* a free-standing (100) film of 5 cation layers cut from antipolar orthorhombic (Pbca) HfO2, indexed on a 10.0 × 5.2 × 5.0 Å cell, bare: LDA on r²SCAN+rVV10 geometries (remark: not checked against measurements; it may have no barrier to the lower form; only metastable) γ_surf (mean of both faces) 2.32 J/m2, ΔE vs. bulk monoclinic (P21/c) 789.0 meV per cation, absolute value of the vacuum-level discontinuity across the film 0.20 eV
* unsupported w-AlN(0001) film (P6_3mc, 2 cation layers), 2×2 cell, with 3 × (OH⁻ added on the positive face and H⁺ added on the negative face) per 33 Å² cell: HSE06 on r²SCAN+rVV10 geometries (remark: not checked against measurements; it may have no barrier to the lower form; only metastable) γ_surf (mean of both faces, relative to the crystal and free H2O at 0 K) 0.11 J/m2, energy with respect to bulk wurtzite (P63mc) and gas-phase H₂O at 0 K 55.2 meV per cation
* free-standing (110) slab of tetragonal (P42/nmc) Hf₀.₅Zr₀.₅O₂ with 6 cation layers, indexed on a 3.6 × 3.6 × 5.2 Å cell, Hf and Zr in alternate planes, with 1 × (3 O replaced by 2 N) on each face per 26 Å² cell: r²SCAN+rVV10 (remark: not checked against measurements; it may have no barrier to the lower form; only metastable) γ_surf (mean of both faces, relative to the crystal and free NH3 and H2O at 0 K) 5.40 J/m2, relative energy (vs. this slab's lowest-energy structure found) 130 meV per cation, absolute value of the vacuum-level discontinuity across the film 1.64 eV
* a free-standing (100) film of 6 cation layers cut from cubic (fluorite, Fm-3m) CeO2, in-plane lattice relaxed, with areas as cut, bare: r²SCAN on r²SCAN+rVV10 geometries (remark: not checked against measurements) γ_surf (mean of both faces) 1.53 J/m2, relative energy with respect to bulk fluorite (Fm-3m) 467.4 meV per cation, absolute value of the vacuum-level discontinuity across the film 0.00 eV
* free-standing SnO₂(110) (α-PbO₂-type parent phase, Pbcn, No. 60, thickness of 2 cation layers), indexed on a 4.7 × 5.7 × 5.2 Å cell, bare: PBEsol on r²SCAN+rVV10 geometries (remark: not checked against measurements) γ_surf (mean of both faces) 1.27 J/m2, E − E_bulk(rutile, P42/mnm) 813.0 meV per cation, E_rel of the parent bulk (ref. bulk rutile, P42/mnm) 42.4 meV per cation, absolute value of the vacuum-level discontinuity across the film 0.00 eV
* free-standing GeO₂ in the rutile structure (P42/mnm, (110) slab, thickness = 4 cation layers), 2×1 cell, with 1 × (3 O replaced by 2 N) on each face per 36 Å² cell: r²SCAN on r²SCAN+rVV10 geometries (remark: not checked against measurements) γ_surf (mean of both faces, relative to the crystal and free NH3 and H2O at 0 K) 2.65 J/m2, energy referenced to the bulk rutile-type (P42/mnm) phase and free NH₃ and H₂O molecules at 0 K 739.7 meV per cation, E_sub per 2 N replacing 3 O (bare film reference, NH₃ source, H₂O by-product, negative if favorable) 3.332 eV, absolute value of the vacuum-level discontinuity across the film 0.01 eV
* a free-standing (0001) film of 4 cation layers cut from hexagonal (P-3m1) La2O3, indexed on a 3.9 × 3.9 × 6.1 Å cell, 2×2 cell, with 1 × (O replaced by 2 F) on each face per 53 Å² cell: HSE06 on r²SCAN+rVV10 geometries (remark: not checked against measurements; it may have no barrier to the lower form; only metastable) γ_surf (mean of both faces, relative to the crystal and free HF and H2O at 0 K) 0.06 J/m2, energy relative to the bulk hexagonal (P-3m1) phase and free HF and H2O at 0 K 24.5 meV per cation, substitution energy per O replaced with 2 F, relative to the clean slab, with HF as reactant and H₂O as by-product (negative if exothermic) -2.221 eV, absolute value of the vacuum-level discontinuity across the film 0.07 eV, ionisation energy change ΔIE from the bare film (bulk band-edge reference, two-face average) 0.06 eV
* antipolar o-ZrO₂ (001) film (Pbca, freestanding, 6 cation layers thick), indexed on a 10.1 × 5.3 × 5.1 Å cell, at +3% biaxial strain, bare: PBEsol on r²SCAN+rVV10 geometries (remark: not checked against measurements; it may have no barrier to the lower form; only metastable) γ_surf (mean of both faces, relative to the equally strained crystal) 1.44 J/m2, total energy minus that of the strain-free bulk P21/c structure 556.1 meV per cation, absolute value of the vacuum-level discontinuity across the film 0.01 eV